Calculated properties

compound	symmetry	system	functional	result
Pd12PtCuVTa	Immm	-	r²SCAN+SOC	density of states within about 0.4 eV of the Fermi energy 0.797 states/eV per atom
VWS3Se	P3m1	-	vdW-DF-cx	density of states within about 0.4 eV of the Fermi energy 0.316 states/eV per atom; spin polarization near E_F -14.79 %; max. atomic spin moment m_s 0.713 μB
Pd8Si2P	P-1	neutral Pd-on-Si antisite, 33-atom cell	r2SCAN	density of states within about 0.4 eV of the Fermi energy 0.406 states/eV per atom
Hf3Ge2	P4/mbm	-	N12-SX	density of states within about 0.4 eV of the Fermi energy 0.453 states/eV per atom
Cu3ZnTe4	P-43m	-	HSE06	density of states within about 0.4 eV of the Fermi energy 0.483 states/eV per atom
Sc5Sb4Se	Immm	neutral Se-on-Sb antisite defect (Se_Sb) (site 2 of 2), 30-atom cell	r²SCAN+SOC	density of states within about 0.4 eV of the Fermi energy 0.349 states/eV per atom
Cu4SrAs2	P42/mnm	-	r²SCAN+SOC	density of states within about 0.4 eV of the Fermi energy 0.226 states/eV per atom
YLuAu6	Pmm2	-	LDA (VWN)	density of states within about 0.4 eV of the Fermi energy 0.358 states/eV per atom